Simulation summary

Within HSE06 on r2SCAN geometries, an O atom (bonded to 1 In and 2 Ga; 2.91 Å from the defect) at an O vacancy holding two H (charge 0; as one H on metal and a hydroxyl; the missing O was bonded to 3 In; nearest metals In at 2.0 Å, In at 2.1 Å, In at 2.3 Å, Zn at 3.0 Å and Zn at 3.2 Å) in amorphous InGaZnO4 (remark: such values missed their lab check; a learned potential made the glass; it may ionize in a larger cell; includes a lasting rearrangement of the glass) is found to have a ¹⁷O C_Q of 5.97 MHz.